First-principles data

SnGe2N4 (P21/m), Al substituting for Ge (site 2 of 2), 1 in 8
functional: r2SCAN meta-GGA
total spin moment per cell: 1 μB
largest atomic spin magnetic moment: 0.270 μB

GeSi5C6 (P3m1), P substituting for C (site 6 of 6), 1 in 24
functional: PBEsol0
remark: doubtful
total spin moment per cell: 0.500 μB
largest atomic spin magnetic moment: 0.008 μB

tetragonal ordered Al₀.₅Ga₀.₅P (P-4m2), neutral missing aluminum atom (v_Al), simulation box of 32 atoms
functional: GGA-PBE
remark: doubtful: the moment doesn't fit the electron count, so bands are partly filled on this k-mesh
total spin moment per cell: 1.889 μB
largest atomic spin magnetic moment: 0.364 μB

monoclinic Al₄AsPSb₂ (Pm), tin on the antimony site (Sn_Sb) (site 2 of 2), 1-in-8 replacement
functional: GGA-PBE
remark: doubtful: the moment doesn't fit the electron count, so bands are partly filled on this k-mesh
total spin moment per cell: 0.522 μB
largest atomic spin magnetic moment: 0.071 μB

tetragonal MnSc₂Se₄ (I4₁/amd), antimony on the manganese site (Sb_Mn), 1-in-4 replacement
functional: GGA-PBE
remark: doubtful: the moment doesn't fit the electron count, so bands are partly filled on this k-mesh
total spin moment per cell: 14.57 μB
largest atomic spin magnetic moment: 4.229 μB

monoclinic Zn₂CdMgO₄ (Pm), lithium on the zinc site (Li_Zn) (site 2 of 2), 1-in-8 replacement
functional: GGA-PBE
remark: doubtful
total spin moment per cell: 0.357 μB
largest atomic spin magnetic moment: 0.033 μB

tetragonal ordered Hf₀.₅Zr₀.₅O₂ (P-4m2), fluorine on the oxygen site (F_O) (next to 2 Zr), doped with 12.5% fluorine
functional: HSE06@PBE
remark: doubtful
total spin moment per cell: 1 μB

CuBS2 (I-42d), Cl substituting for S, 1 in 16
functional: MS2
total spin moment per cell: 1 μB
largest atomic spin magnetic moment: 0.173 μB